First-principles data

With scalar-relativistic LDA, we obtain for an isolated pair of neutral Cr and Kr atoms (lowest electronic state found, head-on collision, by centre-of-mass energy) (remark: not checked against measurements) a distance of closest approach (at 1 eV) of 2.151 Å, a distance of closest approach (at 3 eV) of 1.899 Å, a distance of closest approach (at 10 eV) of 1.597 Å, a distance of closest approach (at 30 eV) of 1.329 Å, a distance of closest approach (at 100 eV) of 1.042 Å and a distance of closest approach (at 300 eV) of 0.803 Å. With ωB97X-D3(BJ), we obtain for gaseous SO2⁺ (doublet, cation of: sulfur dioxide) a S-O distance (center to ligand) of 1.416 Å and a O-S-O angle of 132 degrees. Calculations on the reaction O-H* + Mo(NMe2)4 → O-Mo(NMe2)3* + HNMe2 (Mo(NMe2)4 = tetrakis(dimethylamido)molybdenum) on amorphous Al2O3 with 7.2 OH per nm² (1.11 nm² cell) with optB88-vdW//r2SCAN+rVV10 (remark: not checked against measurements; one patch of a glass that a learned potential made; the slab has a lower form) yield a reaction energy (from the separated reactants to the separated products) of -0.89 eV and a reaction energy (from the separated reactants to the separated products, with the surface annealed) of -1.45 eV. Calculations on the reaction Si-H* + SiMe3(NMe2) → Si-SiMe3* + HNMe2 (SiMe3(NMe2) = (dimethylamino)trimethylsilane) on Si0.5Ge0.5(100)-(2×1), with one H on each dimer atom (1.22 nm² cell) with r2SCAN+rVV10 (remark: one random arrangement of the alloy) yield a length of the new Si-Si bond in the product of 2.36 Å. Calculations on an In atom (neighbours O at 2.06, 2.12, 2.15, 2.20 and 2.31 Å; nearest metal In at 3.27 Å; 4.99 Å from the defect) at an O vacancy (charge +1; the missing O was bonded to 1 In and 3 Zn; nearest metals Zn at 1.9 Å, Zn at 2.0 Å, In at 2.2 Å, Zn at 2.4 Å and Ga at 3.4 Å) in amorphous InGaZnO4 with r²SCAN (remark: a learned potential made the glass; it may ionize in a larger cell; this form is never the stable one in HSE06) yield a net s spin on the atom (in its PAW sphere) of 0.008 electrons, a net p spin on the atom (in its PAW sphere) of 0.002 electrons and a net d spin on the atom (in its PAW sphere) of 0.000 electrons. With rev-vdW-DF2, we obtain for the dissociation of adsorbed CH3CHCH into adsorbed CH3CCH and H on Ru(10-15) a C-H distance in the transition state (breaking bond) of 1.54 Å, a magnitude of the transition state's imaginary frequency (rigid slab) of 777 cm-1, a net Bader charge on the adsorbate in the transition state of -0.66 e and a zero-point correction to the forward barrier of -0.09 eV. Calculations on the reaction [C2H3O2]* + HfCp(NMe2)3 → NMe2* + [C2H3O2]Hf(C5H5)(NMe2)2 (HfCp(NMe2)3 = (cyclopentadienyl)tris(dimethylamido)hafnium) at a full inhibitor layer of acetic acid (bound by AcOH + OH* → C2H3O2* + H2O; 3.4 per nm²) on amorphous SiO2 with 4.1 OH per nm² (1.45 nm² cell) with r2SCAN+rVV10 (remark: an unconfirmed saddle; one patch of a glass that a learned potential made; the slab has a lower form) yield a reacting Hf-O distance at the transition state of 3.31 Å, a reacting N-Si distance at the transition state of 1.83 Å, a reacting Hf-N distance at the transition state of 2.65 Å and a reacting O-Si distance at the transition state of 2.30 Å. Calculations on interstitial O near the interface of amorphous HfO2 on amorphous In3GaZn2O8 (1.8 Å into the amorphous In3GaZn2O8 from interface 1, bonded to 1 Hf + 1 O at charge +2, bonded to 1 Hf + 2 Zn at charge -2) with TASK (remark: one site in one model; its depth differs with its charge; the same calculation in HSE06 missed its lab check) yield an effective correlation energy U (charge +1) of -0.27 eV, an effective correlation energy U (charge 0) of 0.88 eV and an effective correlation energy U (charge -1) of -0.24 eV. With optB88-vdW//r2SCAN+rVV10, we obtain for the reaction HfCp(NMe2)3 → C11H22HfN3* + H* (by C-H scission; HfCp(NMe2)3 = (cyclopentadienyl)tris(dimethylamido)hafnium) at a full inhibitor layer of butylamine (bound by BuNH2 → C4H10N* + ½ H2; 6.1 per nm²) on pristine W(110) (1.48 nm² supercell) (remark: not checked against measurements; from a constrained structure, not a true saddle; the inhibitors move aside, over an unknown barrier) a transition-state energy (relative to the separated reactants) of 7.56 eV, an activation barrier (from the adsorbed state) of 8.36 eV and a shift of the transition-state energy by the inhibitor (inhibited less uninhibited surface, each at its best site) of 10.08 eV. With RPBE//rev-vdW-DF2, we obtain for Al(CH2CHCH2)(N(CH3)2)* on mixed Al/Rh-terminated RhAl(110) (remark: the same calculation in rev-vdW-DF2 missed its lab check) a formation energy (against Al(s), CH4(g), NH3(g) and H2(g)) of 4.47 eV. With DD-PBE0, we obtain for a single O2 molecule in an interstitial position in amorphous 1:2 In-Zn oxide (average over sites adjacent to voids) (remark: a learned potential made the glass; not checked against measurements, and a related check on crystals missed) an effective correlation energy U of 0.41 eV. With r²SCAN, we obtain for polar o-ZrO2 with 3.12% of the cations replaced by Ca and 1.56% of the O sites left vacant as compensation (biaxially strained (0%) (111) film, one Zr31CaO63 special quasi-random supercell, monodomain state, direction 1 the long axis and direction 3 the polar axis, with P measured from fluorite) (remark: not checked against measurements) an elastic constant C11 of 341 GPa, an elastic constant C22 of 373 GPa, an elastic constant C33 of 373 GPa, an elastic constant C23 of 125 GPa, an elastic constant C13 of 104 GPa and an elastic constant C12 of 134 GPa.